reaction MoO2Br2(g) + H2O(g) → Mo(s) + 3/2 O2(g) + 2 HBr(g) by optB88-vdW//rev-vdW-DF2 (remark: this method missed its lab check, putting depositions too far uphill) => electronic reaction energy 8.13 eV, reaction free energy with each gas at 1 bar (200 °C) 7.00 eV, reaction free energy with each gas at 1 bar (300 °C) 6.82 eV, reaction free energy with each gas at 1 bar (400 °C) 6.63 eV